{"formula": "triclinic Mo10TaTi", "sg": "P-1", "xc": "r2SCAN", "mean distance from Ta to its 8 nearest neighbours [Å]": 2.757}
{"formula": "tetragonal ordered In0.2Ga0.4Al0.4As", "sg": "I-4m2", "case": "uniaxial strain ∥ [110]: -1.5%", "xc": "SevenNet-0 (machine-learned potential)", "lowest optical phonon at the zone centre (negative if imaginary) [cm⁻¹]": 49.20}